Calculated properties

rhombohedral magnesium palladium fluoride (MgPdF6) in No. 148 was studied in LDA, where its ΔE_f equals -2.34 eV atom⁻¹.